Calculated properties

Task: estimate the WC result for a Co-for-Fe substitution (CoFe) in Hf₂FeIn intermetallic (P4/mmm) (Co doping level: 25%).
Answer: electronic DOS in a window of about ±0.4 eV centered on the Fermi energy 0.877 states/eV per atom, DOS spin polarization near E_F 5.00 % and maximum site-projected spin moment 0.866 Bohr magnetons

Q: What does vdW-DF2 give for Zn2Ga3AlIn2 (C2/m)?
A: The electronic DOS in a window of about ±0.4 eV centered on the Fermi energy is 0.367 states/eV per atom.